Simulation summary

[DFT (PBEsol)] hydroxylated m-HfO₂(1̄11) (2.3 terminal OH and 2.3 μ-OH per nm²), band of the O-H stretch of OH bonded to two Hf (one mode per cell) at the reacting site before the step O-HfCl3* + H2O → O-HfCl2(OH)* + HCl (earlier: HfCl4 binds at O-H and loses Cl as HCl), 1.3 nm² per periodic cell (remark: not checked against measurements): per-cell infrared absorption intensity for light polarized normal to the surface = 0.3 km/mol
[rev-vdW-DF2] otherwise H-terminated Si(110), band of the antisymmetric Ge-H stretch of GeH3 bonded to Si (one mode per cell) at the reacting site before the step GeH3* → GeH* + H2(g) (at two bonded surface atoms (Si-GeH3 and Si-H)), 1.3 nm² per periodic cell (remark: not checked against measurements): per-cell infrared absorption intensity for light polarized normal to the surface = 0.0 km/mol